Calculations on a 2-atom Ti cluster on Si(100)-(2×1), with one H on each dimer atom (lowest form found, including any reaction with the surface) with r²SCAN+rVV10 (remark: it reacts with the surface, and a lower structure may well be missing) yield a minimum Ti-Ti interatomic distance in the cluster of 2.57 Å, a d<sub>min</sub> to surface H of 1.82 Å, a net atomic charge summed over the cluster, Bader method of 2.47 e, a net spin magnetisation of the cluster by Hirshfeld partitioning of 0.2 μB and an energy to detach the cluster from the support with its shape held frozen (positive if bound) of 5.82 eV. With DFT-PBEsol, we obtain for an adsorbed titanium cluster of 4 atoms on clean distorted cubic TaN(100) (lowest heaped or upright form) (remark: a soft, vacancy-free slab, unlike the real crystal) a minimum Ti-Ti interatomic distance in the cluster of 2.61 Å, a d<sub>min</sub> to surface N of 1.96 Å, a net atomic charge summed over the cluster, Bader method of 1.62 e, a net spin magnetisation of the cluster by Hirshfeld partitioning of 4.3 μB and an energy to detach the cluster from the support with its shape held frozen (positive if bound) of 8.62 eV.